Computed values

## Pca2_1 Hf0.5Zr0.5O2 (010) slab in vacuum (6 cation layers), peroxide-forming O adatoms at a coverage of 2 per 27 Å² on each side, polar axis along [001], Hf and Zr on alternating planes
r2SCAN+rVV10 results
remark: not checked against measurements
cation layer 1 effective coordination number (layers numbered from the higher-vacuum-level side): 6.5
cation layer 2 effective coordination number (layers numbered from the higher-vacuum-level side): 6.7
cation layer 3 effective coordination number (layers numbered from the higher-vacuum-level side): 6.8
cation layer 4 effective coordination number (layers numbered from the higher-vacuum-level side): 6.7
cation layer 5 effective coordination number (layers numbered from the higher-vacuum-level side): 6.4
cation layer 6 effective coordination number (layers numbered from the higher-vacuum-level side): 7.3